Simulation summary

When dichlorobis(cyclopentadienyl)hafnium adsorbed on a-SiO2 slab with 4.1 surface OH per nm² (surface cell area 1.45 nm²) is calculated with transition-state theory on HSE06-D3(BJ)//r²SCAN+rVV10 (remark: not checked against measurements; one patch of a glass that a learned potential made; the reference surface relaxed to a lower form; the slab has a lower form), the Arrhenius desorption activation energy of the intact molecule at 250 °C is 1.41 eV, the log10 of the first-order rate constant for molecular desorption in s⁻¹ at 150 °C is 1.6, the log10 of the first-order rate constant for molecular desorption in s⁻¹ at 250 °C is 4.8, the log10 of the first-order rate constant for molecular desorption in s⁻¹ at 350 °C is 7.0 and the log10 of the first-order rate constant for molecular desorption in s⁻¹ at 450 °C is 8.5. We ran transition-state theory on optB88-vdW//r²SCAN+rVV10 on MoCl5 adsorbed on pristine Ru(0001) (surface cell area 1.01 nm²) (remark: not checked against measurements) and found that its Arrhenius desorption activation energy of the intact molecule at 250 °C is 4.99 eV, its log10 of the first-order rate constant for molecular desorption in s⁻¹ at 150 °C is -41.1, its log10 of the first-order rate constant for molecular desorption in s⁻¹ at 250 °C is -29.7, its log10 of the first-order rate constant for molecular desorption in s⁻¹ at 350 °C is -22.0 and its log10 of the first-order rate constant for molecular desorption in s⁻¹ at 450 °C is -16.4. When (1,3-cyclohexadiene)(p-cymene)ruthenium adsorbed on a full inhibitor layer of acetylacetone (enol) (bound by Hacac + NH2* → C5H7O2* + NH3; 3.4 per nm²), less one molecule per cell, on amorphous Si3N4 film surface with NH2 and NH site densities of 4.3 and 4.3 nm⁻², respectively (surface cell area 1.16 nm²) is calculated with transition-state theory on optB88-vdW//r²SCAN+rVV10 (remark: not checked against measurements; crowded by its periodic images; one patch of a glass that a learned potential made; the slab has a lower form; with estimated vibrations), the Arrhenius desorption activation energy of the intact molecule at 250 °C is 1.05 eV, the log10 of the first-order rate constant for molecular desorption in s⁻¹ at 150 °C is 6.4, the log10 of the first-order rate constant for molecular desorption in s⁻¹ at 250 °C is 8.8 and the log10 of the first-order rate constant for molecular desorption in s⁻¹ at 350 °C is 10.4. When MoF6 adsorbed on a full inhibitor layer of butanal (bound by butanal → C4H7O* + ½ H2; 5.6 per nm²), less one molecule per cell, on bare TiN(100) slab (surface cell area 1.78 nm²) is calculated with transition-state theory on rev-vdW-DF2//r²SCAN+rVV10 (remark: not checked against measurements; with estimated vibrations), the Arrhenius desorption activation energy of the intact molecule at 400 °C is 2.68 eV, the log10 of the first-order rate constant for molecular desorption in s⁻¹ at 250 °C is -8.1, the log10 of the first-order rate constant for molecular desorption in s⁻¹ at 400 °C is -2.3 and the log10 of the first-order rate constant for molecular desorption in s⁻¹ at 550 °C is 1.4. We ran transition-state theory on optB88-vdW//r²SCAN+rVV10 on AsH3 adsorbed on a-Al2O3 slab with 7.2 surface OH per nm² (surface cell area 1.11 nm²) (remark: not checked against measurements; one patch of a glass that a learned potential made; the slab has a lower form) and found that its Arrhenius desorption activation energy of the intact molecule at 250 °C is 0.30 eV, its log10 of the first-order rate constant for molecular desorption in s⁻¹ at 150 °C is 11.3, its log10 of the first-order rate constant for molecular desorption in s⁻¹ at 250 °C is 12.1, its log10 of the first-order rate constant for molecular desorption in s⁻¹ at 350 °C is 12.5 and its log10 of the first-order rate constant for molecular desorption in s⁻¹ at 450 °C is 12.8. When (cyclopentadienyl)tris(dimethylamido)hafnium adsorbed on a full inhibitor layer of methanethiol (bound by MeSH → CH3S* + ½ H2; 8.1 per nm²) on pristine W(110) (surface cell area 1.48 nm²) is calculated with transition-state theory on r²SCAN+rVV10 (remark: not checked against measurements; with estimated vibrations), the Arrhenius desorption activation energy of the intact molecule at 250 °C is 0.63 eV, the log10 A (s⁻¹), molecular desorption, 250 °C is 19.1, the log10 of the first-order rate constant for molecular desorption in s⁻¹ at 150 °C is 11.5 and the log10 of the first-order rate constant for molecular desorption in s⁻¹ at 250 °C is 13.0. We ran transition-state theory on optB88-vdW//r²SCAN+rVV10 on RuO4 adsorbed on a full inhibitor layer of aniline (bound by aniline → C6H6N* + ½ H2; 5.4 per nm²) on pristine Cu(111) (surface cell area 1.48 nm²) (remark: not checked against measurements; with estimated vibrations) and found that its Arrhenius desorption activation energy of the intact molecule at 250 °C is 0.54 eV, its log10 of the first-order rate constant for molecular desorption in s⁻¹ at 150 °C is 8.9, its log10 of the first-order rate constant for molecular desorption in s⁻¹ at 250 °C is 10.2 and its log10 of the first-order rate constant for molecular desorption in s⁻¹ at 350 °C is 11.0. We ran transition-state theory on rev-vdW-DF2//r²SCAN+rVV10 on tricarbonyl(cycloheptatriene)molybdenum adsorbed on a full inhibitor layer of trimethoxy(propyl)silane (bound by Si(nPr)(OMe)3 → SiC5H13O2* + CH2O* + ½ H2; 2.0 per nm²), less one molecule per cell, on bare Mo(110) (1.54 nm² cell) (remark: not checked against measurements; a structure isn't fully relaxed; with estimated vibrations) and found that its Arrhenius desorption activation energy of the intact molecule at 250 °C is 2.16 eV, its log10 of the first-order rate constant for molecular desorption in s⁻¹ at 150 °C is -4.4, its log10 of the first-order rate constant for molecular desorption in s⁻¹ at 250 °C is 0.6 and its log10 of the first-order rate constant for molecular desorption in s⁻¹ at 350 °C is 3.9. We ran transition-state theory on r²SCAN+rVV10 on trimethoxy(phenyl)silane adsorbed on a-HfO2 slab with 6.7 surface OH per nm² (surface cell area 1.19 nm²) (remark: not checked against measurements; includes a surface proton's move; one patch of a glass that a learned potential made) and found that its Arrhenius desorption activation energy of the intact molecule at 250 °C is 1.61 eV, its log10 A (s⁻¹), molecular desorption, 250 °C is 21.7, its log10 of the first-order rate constant for molecular desorption in s⁻¹ at 150 °C is 2.5, its log10 of the first-order rate constant for molecular desorption in s⁻¹ at 250 °C is 6.2, its log10 of the first-order rate constant for molecular desorption in s⁻¹ at 350 °C is 8.7 and its log10 of the first-order rate constant for molecular desorption in s⁻¹ at 450 °C is 10.4.